Simulation summary

At the hybrid DFT (HSE06) level, Ca2LaInSe4 (P2/m) shows a calculated bandgap of 0.27 eV.
According to DFT (r2SCAN), Zr4AuC2Sb (P-6m2) has a C_abs/V of a small sphere in water (400–700 nm) of 17 μm²/μm³ and a C_abs/V of a small sphere in water (700–1350 nm) of 6.1 μm²/μm³.
According to DFT (r2SCAN), tetragonal SrY4Pd5 (No. 123) has a mean atoms-in-molecules (AIM) charge on Sr of 1.28 e, a mean atoms-in-molecules (AIM) charge on Y of 1.66 e and a mean atoms-in-molecules (AIM) charge on Pd of -1.58 e.
According to r2SCAN+U+rVV10, NaTiBr4 (P2/m) has an absolute difference between majority- and minority-spin VBM energies of 0.69 eV and an E_CBM(opposite spin) − E_CBM of 0.61 eV.
According to DFT (r2SCAN), orthorhombic Mg5Ga (No. 65) has a volume of 21.0 Å³ per atom.
At the r2SCAN+U level, tetragonal CrNbVO6 (No. 102) shows a 300 K effective density of valence-band states N_V of 6.1e+20 cm⁻³, a spacing between the uppermost valence band and the next one of like spin of 0.00 eV and an energy distance to the opposite-spin VBM of 0.75 eV.
At the DFT (r2SCAN) level, hexagonal Mg2Ni3Al (No. 194) shows a width of the hyperbolic frequency range of 0.00 eV and an average interband ε₂ between 800 and 2500 nm of 40.
At the r2SCAN shifted to the HSE06 gap level, monoclinic AgTeO3 (No. 14) shows an optical absorption edge at 1 μm⁻¹ (direct transitions only) of 3.23 eV, a calculated absorption onset relative to the band gap of 0.21 eV, an optical absorption edge at 10 μm⁻¹ (direct transitions only) of 3.57 eV, a direct optical absorption coefficient α at λ = 589 nm of 0.00 per μm and a theoretical maximum power conversion efficiency of a 0.5 μm thick solar cell from direct absorption of 2.4 %.